Calculations on RbKCl2 (space group P4/mmm, no. 123) (uniaxial [001] strain of -2.4%) with PBE yield an energy relative to the unstrained cell of 2.586 meV/atom and a uniaxial stress, positive in tension of -1.060 GPa.
With PBEsol+D3, we obtain for LaTeCl (space group P4/nmm) (-3.6% uniaxial strain along [110]) an energy relative to the unstrained cell of 13.28 meV/atom and a uniaxial stress, positive in tension of -4.504 GPa.
Calculations on Al2ScInN4 (space group P2/m) (+2.4% uniaxial strain along [001], other dimensions held) with SCAN yield an energy relative to the unstrained cell of 8.197 meV/atom and a uniaxial stress, positive in tension of 11.28 GPa.
Calculations on wurtzite SiGe (space group P63mc) (+2% biaxial strain in the (0001) plane) with PET-OMat-S (machine-learned potential) yield an energy relative to the unstrained cell of 9.558 meV/atom and a mean in-plane stress, positive in tension of 3.352 GPa.
With GFN1-xTB (tight binding), we obtain for 4H-SiC (space group P63mc) (+3% biaxial strain in the (0001) plane) an energy relative to the unstrained cell of 29.45 meV/atom and a mean in-plane stress, positive in tension of 13.23 GPa.
With PET-OMat-S (machine-learned potential), we obtain for PtNi3Ge4 (space group Pm, no. 6) (biaxial ε_∥ = +3%, (001) plane) an energy relative to the unstrained cell of 13.26 meV/atom and a mean in-plane stress, positive in tension of 4.706 GPa.
Calculations on TiNbGa2 (space group Pmmm, no. 47) (-2.25% (001) biaxial strain, out-of-plane dimension fixed) with SevenNet-l3i5 (machine-learned potential) yield an energy relative to the unstrained cell of 15.32 meV/atom and a mean in-plane stress, positive in tension of -7.181 GPa.
Calculations on Fe2Ni2N (space group P4/mmm, no. 123) (biaxial ε_∥ = -1.2%, (001) plane) with MACE-MPA-0 (machine-learned potential) yield an energy relative to the unstrained cell of 2.137 meV/atom and a mean in-plane stress, positive in tension of -2.814 GPa.
With SevenNet-l3i5 (machine-learned potential), we obtain for YScAl2N4 (space group Pmm2, no. 25) (biaxial ε_∥ = -1%, (001) plane) an energy relative to the unstrained cell of 2.743 meV/atom and a mean in-plane stress, positive in tension of -4.066 GPa.
With GFN1-xTB (tight binding), we obtain for Ga4Al2P5As (space group Cm, no. 8) (biaxial ε_∥ = +2%, (001) plane) an energy relative to the unstrained cell of 6.359 meV/atom and a mean in-plane stress, positive in tension of 2.247 GPa.
With PBEsol, we obtain for wurtzite BN (uniaxial strain ∥ [11-20]: +3%, transverse dimensions constant) an energy relative to the unstrained cell of 14.68 meV/atom and a uniaxial stress, positive in tension of 25.82 GPa.
Calculations on Cs2Li2SiO4 (space group P-1) (-3.6% biaxial strain in the (100) plane) with PBE yield an energy relative to the unstrained cell of 11.27 meV/atom and a mean in-plane stress, positive in tension of -2.963 GPa.
With MACE-MPA-0 (machine-learned potential), we obtain for Ta3NbC4 (space group Cmmm, no. 65) (uniaxial [010] strain of -1%) an energy relative to the unstrained cell of 2.348 meV/atom and a uniaxial stress, positive in tension of -6.778 GPa.
With rigid-ion Morse (force field), we obtain for Zr3TiO8 (space group I-42m, no. 121) (biaxial ε_∥ = +0.75%, (001) plane) an energy relative to the unstrained cell of 2.403 meV/atom and a mean in-plane stress, positive in tension of 4.525 GPa.
With PBE, we obtain for Na2PtO2 (space group Immm, no. 71) (uniaxial [001] strain of +1.5%) an energy relative to the unstrained cell of 0.828 meV/atom and a uniaxial stress, positive in tension of 1.390 GPa.
With PBE+D3(BJ), we obtain for inverse perovskite Ba3PbO (space group Pm-3m) (-1.6% biaxial strain in the (001) plane) an energy relative to the unstrained cell of 4.664 meV/atom and a mean in-plane stress, positive in tension of -1.417 GPa.
With PBE+D3(BJ), we obtain for W3MoTe8 (space group Pm, no. 6) (+3% (001) biaxial strain, out-of-plane dimension fixed) (remark: doubtful) an energy relative to the unstrained cell of 25.09 meV/atom.
Calculations on SrCa3F8 (space group Pm-3m, no. 221) (uniaxial strain ∥ [111]: +3%, transverse dimensions constant) with PBEsol yield an energy relative to the unstrained cell of 3.662 meV/atom and a uniaxial stress, positive in tension of 3.336 GPa.
Calculations on Bi2Sb2Se3Te3 (space group R3m, no. 160) (uniaxial [1-100] strain of +2%) with PBE+D3(BJ) yield an energy relative to the unstrained cell of 2.111 meV/atom and a uniaxial stress, positive in tension of 1.142 GPa.
Calculations on Fe2Co2PtNi7 (space group Pmm2) (+1.5% biaxial strain in the (001) plane) with PET-OMat-S (machine-learned potential) yield an energy relative to the unstrained cell of 3.390 meV/atom and a mean in-plane stress, positive in tension of 3.088 GPa.
With PET-MAD-S 1.6 (machine-learned potential), we obtain for Na2In2S3 (space group C2/m) (+1.6% biaxial strain in the (010) plane) an energy relative to the unstrained cell of 2.602 meV/atom and a mean in-plane stress, positive in tension of 1.055 GPa.
With PBEsol, we obtain for Ga3Al2AsSb4 (space group Imm2, no. 44) ([100]–[001] shear strain: +6.75%) an energy relative to the unstrained cell of 15.47 meV/atom and a shear stress of 2.640 GPa.
With PBE, we obtain for magnesite (MgCO3) (+3% (11-20) biaxial strain, out-of-plane dimension fixed) an energy relative to the unstrained cell of 11.17 meV/atom and a mean in-plane stress, positive in tension of 6.176 GPa.
With PET-OMat-S (machine-learned potential), we obtain for YScInN3 (space group P3m1, no. 156) (biaxial ε_∥ = -0.8%, (10-10) plane) an energy relative to the unstrained cell of 1.778 meV/atom and a mean in-plane stress, positive in tension of -2.748 GPa.